Calculated properties

Ga3Al8 (C2/m) was studied in r²SCAN, where its average QTAIM atomic volume of Ga equals 19.4 Å3 and its average QTAIM atomic volume of Al equals 15.0 Å3.
Within r²SCAN, Mg2UO2(PO4)2 (C2/m) is found to have an average QTAIM atomic volume of Mg of 4.8 Å3, an average QTAIM atomic volume of U of 14.6 Å3, an average QTAIM atomic volume of P of 2.8 Å3 and an average QTAIM atomic volume of O of 16.1 Å3.
Within r2SCAN+rVV10, NbPtSe4 (Cm) is found to have an average QTAIM atomic volume of Pt of 17.5 Å3, an average QTAIM atomic volume of Nb of 13.0 Å3 and an average QTAIM atomic volume of Se of 25.9 Å3.
K6SbO5Br (F-43m) was studied in r2SCAN+rVV10, where its average QTAIM atomic volume of K equals 22.8 Å3, its average QTAIM atomic volume of Sb equals 14.0 Å3, its average QTAIM atomic volume of O equals 21.2 Å3 and its average QTAIM atomic volume of Br equals 56.9 Å3.